DFT results

## CuAu-I Ga0.5Al0.5As, substitutional Ir impurity at the Ga site, ordered alloy
DFT-HSE06 results
d_min(Ir–As), q = +2: 2.36 Å
Δr(Ir) from the lattice site, q = +2: 0.05 Å
d_min(Ir–As), q = +1: 2.38 Å
Δr(Ir) from the lattice site, q = +1: 0.05 Å
d_min(Ir–As), q = 0: 2.39 Å
Δr(Ir) from the lattice site, q = 0: 0.02 Å